First-principles data

formula & space group & functional & shear modulus [GPa] & Young's modulus [GPa] \\
\hline
tetragonal Sc$_{2}$Mo & P4/nmm & r2SCAN & 45 & 115 \\